First-principles data

1. cubic TiV2W (#225): r2SCAN meta-GGA single-crystal elastic constant C11 264 GPa, single-crystal elastic constant C12 111 GPa, single-crystal elastic constant C44 56.9 GPa
2. trigonal ThPtAs (#156): r2SCAN meta-GGA ΔEf -1.4 eV atom⁻¹
3. trigonal Sc2ZrN3 (#164): r2SCAN meta-GGA (remark: metallic, and in good metals electrons carry most of the heat) electronic thermal conductivity κe at 300 K estimated using the Wiedemann-Franz law 40 W/m-K, bulk-to-shear modulus ratio 1.32, longitudinal sound velocity 9.30 km s⁻¹, vt 5.71 km s⁻¹, Debye velocity 6.30 km s⁻¹, Debye temperature θD 829 K, lower limit of lattice thermal conductivity 2.3 W/m-K
4. orthorhombic YV2Fe10 (#71): r2SCAN meta-GGA partial DOS of Y 4d states at EF per eV and Y atom 0.29, partial DOS of V 3d states at EF per eV and V atom 0.55, partial DOS of Fe 3d states at EF per eV and Fe atom 0.43
5. monoclinic germanium dichloride (#15): r2SCAN + SOC valence-band spin-splitting energy 0.00 meV, valence-band spin-splitting constant 0.00 eV Å, spin splitting of the conduction band 0.00 meV, conduction-band spin-splitting coefficient α 0.00 eV Å
6. monoclinic C26H39Cl2N2O4Y (#5): r2SCAN+rVV10 energy above the convex hull 178 meV/atom, cohesive energy (E_coh) 4.61 eV atom⁻¹, ρ 1.52 g/cc
7. C16H14Cl2N4OZn (P-1): r2SCAN+rVV10 ΔEf -0.1 eV atom⁻¹
8. Ru5AlGe4 (P4/mmm): r2SCAN meta-GGA modulus of elasticity in shear 66.6 GPa, elastic modulus 182 GPa, Poisson's ratio (μ) 0.37, ρ 10.1 g/cc, modulus of hydrostatic compression 233 GPa, universal anisotropy 3.4